First-principles data

Task: estimate the DFT-r2SCAN result for the BiCuW$_2$O$_8$(001) surface (space group P$\bar{1}$) (terminated by a half-occupied layer of Bi over O, from the bulk band edges).
Answer: E$_{vac}$ − E$_{VBM}$ 4.57 eV

Task: estimate the DFT-r2SCAN result for the (31-3) surface of La2Ti3O9 (space group C2/m) (ending in half a plane of O over La2Ti3O3, from the bulk band edges).
Answer: E$_{vac}$ − E$_{VBM}$ 6.77 eV

Task: estimate the DFT-HSE06 result for the Ba$_2$V$_3$O$_9$(100) surface (space group P2$_1$) (terminated by O (out of 3 O) over 2 O (out of 3 O) and V, from the bulk band edges).
Answer: E$_{vac}$ − E$_{VBM}$ 8.03 eV

Task: estimate the DFT-HSE06 result for the BaNd$_2$PtO$_5$(001) surface (space group P4/mbm) (terminated by a half-occupied layer of O over BaPt, from the bulk band edges) (remark: 4f levels left out).
Answer: E$_{vac}$ − E$_{VBM}$ 5.37 eV